Computed values

Compound, Case, Theory, Remark, Ns↑ − Ns↓ in the atom's PAW sphere [electrons], np↑ − np↓ within the atomic PAW sphere [electrons], d component of the site-projected spin magnetisation (PAW sphere) [electrons]
a-InGaZnO4, "Zn atom (neighbours O at 1.90, 1.90, 1.97 and 2.12 Å; nearest metal Zn at 2.78 Å; 4.67 Å from the defect) at an O vacancy (charge +1; the missing O was bonded to 2 Ga and 1 Zn; nearest metals Ga at 2.3 Å, Zn at 2.7 Å, Ga at 3.2 Å, Ga at 3.3 Å and Zn at 3.5 Å)", HSE06 on r²SCAN geometries, a learned potential made the glass; this form is never the stable one in HSE06, -0.003, -0.002, 0.007